Calculated properties

monoclinic hafnium oxide, point defect Mo$_{Hf}$, charge -2, spin 1, about C1 symmetry, nucleus: Mo with 6 O at 2.06 to 2.36 Å, part of the defect and with the most spin by HSE (remark: not checked against measurements; this charge is never the stable one; the sign means little, as η is near 1) => ⁹⁵Mo quadrupolar coupling constant C$_{Q}$ 4.22 MHz, electric field gradient asymmetry parameter 0.92